Simulation summary

Task: estimate the r²SCAN result for the point defect Zn_Pt in L1₂-ordered Pt3Ag (1 out of 24).
Answer: a-axis length 3.968 Å, mean dopant–neighbour distance over the 12 closest atoms 2.783 Å and ΔV_atom/V_atom -0.235 %

Task: estimate the r²SCAN result for the point defect W_Zr in tetragonal YZrCo2 (P4/mmm) (1 out of 8).
Answer: a-axis length 3.256 Å, lattice constant c 6.653 Å, mean dopant–neighbour distance over the 8 closest atoms 2.609 Å and ΔV_atom/V_atom -1.234 %